Simulation summary

1. monoclinic CdHg4S2Se3 (Cm): PET-MAD-S 1.6 (machine-learned potential) volume per atom 28 Å³ per atom
2. monoclinic Nb-V-Cr compound Nb2VCr21 (C2/m): r²SCAN volume per atom 12 Å³ per atom